First-principles data

bilayer of H-WSTe (Te-W-S from the bottom) on H-WSTe (S-W-Te from the bottom) midway between AbA BcB and AbA CaC stacking, bottom-up stacking notation, uppercase anions
functional: optB86b-vdW
remark: not checked against measurements; sensitive to the choice of valence shells
total energy referenced to the AbA BcB-stacked structure: 14.62 meV per unit cell
vdW gap d_vdW (atomic plane to atomic plane): 3.722 angstrom

MoSSe (S-Mo-Se upward) atop MoSSe (Se-Mo-S upward), AbA AbA stacked, under -2% biaxial strain, stacking listed bottom to top, anions in uppercase
functional: rev-vdW-DF2
remark: not checked against measurements; sensitive to the choice of valence shells
total energy referenced to the AbA BcB-stacked structure: 72.91 meV per unit cell
vdW gap d_vdW (atomic plane to atomic plane): 3.618 angstrom